Calculated properties

When SiH2* → SiH* + H* on the Si/Ti-terminated C54-TiSi2(131) surface (lattice parameters a < b < c) is calculated with rev-vdW-DF2, the transition-state Si–H bond length for the bond being broken is 2.15 Å, the TS imaginary mode frequency with a frozen slab (absolute value) is 604 cm⁻¹, the net Bader charge of the adsorbate at the transition state is -0.61 e and the ZPE correction to Ea,fwd is -0.08 eV.

When the surface reaction SiH2F_ads → SiHF_ads + H_ads on tetragonal MoSi2(110) terminated by both Mo and Si atoms is calculated with rev-vdW-DF2, the transition-state Si–H bond length for the bond being broken is 2.69 Å, the TS imaginary mode frequency with a frozen slab (absolute value) is 63 cm⁻¹, the net Bader charge of the adsorbate at the transition state is -0.45 e and the ZPE correction to Ea,fwd is -0.07 eV.